Simulation summary

Calculations on the dissociative (e,2e) reaction of gas-phase SiCl$_{3}$I leading to neutral SiCl$_{3}$ and the I⁺ ion with B2GP-PLYP-D3(BJ)//ωB97X-D3(BJ) (remark: not checked against measurements) yield a thermochemical threshold energy at 0 K of 13.34 eV.